First-principles data

amorphous InGaZnO4 (cooled at 3 K/ps), In atom (bonded to 5 O; 3.20 Å from the defect) at an O vacancy (charge 0; the missing O was bonded to 1 In and 2 Ga; nearest metals Ga at 1.5 Å, Ga at 1.7 Å, In at 2.4 Å, In at 3.2 Å and Ga at 3.6 Å) by r2SCAN (remark: such values missed their lab check, which had only other elements; a learned potential made the glass) → ¹¹⁵In NMR quadrupolar coupling parameter C_Q -171 MHz, ηQ 0.77
a-In–Ga–Zn–O with cation ratio In:Ga:Zn = 2:1:1, In atom (bonded to 5 O and 1 H; to 6 O without the defect; 2.14 Å from the defect) at an O vacancy holding two H (charge 0; as two H on metals; the missing O was bonded to 3 In and 1 Zn; nearest metals In at 2.0 Å, In at 2.2 Å, In at 2.3 Å, Zn at 3.1 Å and Ga at 3.6 Å) by HSE06 on r²SCAN geometries (remark: such values missed their lab check, which had only other elements; a learned potential made the glass; the sign means little, as η is near 1) → ¹¹⁵In NMR quadrupolar coupling parameter C_Q 191 MHz
amorphous In-Ga-Zn oxide (In:Ga:Zn = 3:1:2), In atom (bonded to 5 O; to 6 O without the defect; 3.42 Å from the defect) at interstitial H (charge +1; as a hydroxyl; nearest metals In at 2.6 Å, In at 2.6 Å, In at 2.7 Å, Ga at 2.8 Å and Ga at 2.9 Å) by r2SCAN (remark: such values missed their lab check, which had only other elements; a learned potential made the glass) → ¹¹⁵In NMR quadrupolar coupling parameter C_Q 220 MHz, ηQ 0.48
a-In–Ga–Zn–O with cation ratio In:Ga:Zn = 2:1:2, In atom (bonded to 6 O at 2.09 to 2.28 Å), pristine structure from quench run 3 by r2SCAN (remark: such values missed their lab check, which had only other elements; a learned potential made the glass) → ¹¹⁵In NMR quadrupolar coupling parameter C_Q -100 MHz, ηQ 0.72
amorphous indium-zinc oxide (1:2 In:Zn), In atom (bonded to 6 O at 2.13 to 2.40 Å), pristine structure from quench run 1 by HSE06 on r²SCAN geometries (remark: such values missed their lab check, which had only other elements; a learned potential made the glass; the sign means little, as η is near 1) → ¹¹⁵In NMR quadrupolar coupling parameter C_Q -153 MHz
a-In–Ga–Zn–O with cation ratio In:Ga:Zn = 3:1:1, In atom (bonded to 6 O; 3.70 Å from the defect) at an O vacancy (charge +2; the missing O was bonded to 2 In, 1 Ga and 1 Zn; nearest metals Zn at 2.1 Å, In at 2.5 Å, In at 2.5 Å, Ga at 2.7 Å and In at 3.5 Å) by r2SCAN (remark: such values missed their lab check, which had only other elements; a learned potential made the glass; includes a lasting rearrangement of the glass) → ¹¹⁵In NMR quadrupolar coupling parameter C_Q -162 MHz, ηQ 0.71
amorphous indium-gallium oxide (2:1 In:Ga), In atom (bonded to 4 O at 2.03 to 2.13 Å), pristine structure from quench run 2 by r2SCAN (remark: such values missed their lab check, which had only other elements; a learned potential made the glass) → ¹¹⁵In NMR quadrupolar coupling parameter C_Q -199 MHz, ηQ 0.46
a-In–Ga–Zn–O with cation ratio In:Ga:Zn = 10:1:1, In atom (bonded to 5 O at 2.08 to 2.29 Å), pristine structure from quench run 2 by LAK on r²SCAN geometries (remark: such values missed their lab check, which had only other elements; a learned potential made the glass) → ¹¹⁵In NMR quadrupolar coupling parameter C_Q 126 MHz
a-In–Ga–Zn–O with cation ratio In:Ga:Zn = 5:1:3, In atom (bonded to 5 O; 3.74 Å from the defect) at interstitial H (charge -1; as a hydroxyl; nearest metals Zn at 2.7 Å, In at 2.8 Å, In at 2.8 Å, In at 2.8 Å and Zn at 2.9 Å) by r2SCAN (remark: such values missed their lab check, which had only other elements; a learned potential made the glass; it may ionize in a larger cell; metals trap two of the electrons, and in HSE06 such forms are almost never as stable as charge +1; includes a lasting rearrangement of the glass) → ¹¹⁵In NMR quadrupolar coupling parameter C_Q 301 MHz, ηQ 0.24
amorphous indium-gallium oxide (3:1 In:Ga), In atom (bonded to 6 O; 3.62 Å from the defect) at an O vacancy holding one H (charge +1; as H on metal; the missing O was bonded to 3 In and 1 Ga; nearest metals Ga at 1.8 Å, In at 2.3 Å, In at 2.4 Å, In at 2.8 Å and In at 3.7 Å) by HSE06 on r²SCAN geometries (remark: such values missed their lab check, which had only other elements; a learned potential made the glass) → ¹¹⁵In NMR quadrupolar coupling parameter C_Q 312 MHz
a-In–Ga–Zn–O with cation ratio In:Ga:Zn = 1:1:2, In atom (bonded to 6 O; 2.70 Å from the defect) at interstitial H (charge -1; as a hydroxyl; nearest metals Ga at 2.5 Å, In at 2.7 Å, Ga at 2.8 Å, In at 3.0 Å and Zn at 3.1 Å) by r2SCAN (remark: such values missed their lab check, which had only other elements; a learned potential made the glass; the structure isn't a minimum in HSE06; metals trap two of the electrons, and in HSE06 such forms are almost never as stable as charge +1; includes a lasting rearrangement of the glass) → ¹¹⁵In NMR quadrupolar coupling parameter C_Q 176 MHz, ηQ 0.45
amorphous In2O3, In atom (bonded to 5 O; 2.37 Å from the defect) at an O vacancy holding one H (charge +1; as H on metal; the missing O was bonded to 3 In; nearest metals In at 1.6 Å, In at 2.2 Å, In at 2.4 Å, In at 3.1 Å and In at 3.8 Å) by r2SCAN (remark: such values missed their lab check, which had only other elements; a learned potential made the glass; includes a lasting rearrangement of the glass) → ¹¹⁵In NMR quadrupolar coupling parameter C_Q 144 MHz, ηQ 0.84